According to r2SCAN meta-GGA, Nb<sub>3</sub>AlO<sub>6</sub> (P-62m, no. 189) has a magnetic moment of 0.0 Bohr magnetons per atom.
At the r2SCAN meta-GGA level, MnMoSb<sub>2</sub> (P2<sub>1</sub>/m, no. 11) shows a magnetic moment of 0.0 Bohr magnetons per atom.
According to r2SCAN+rVV10, MgLiNaS<sub>2</sub> (P3m1, no. 156) has a magnetic moment of 0.0 Bohr magnetons per atom.
According to r2SCAN+rVV10, ZnAl2SnO6 (P1) has a magnetic moment of 0.0 Bohr magnetons per atom.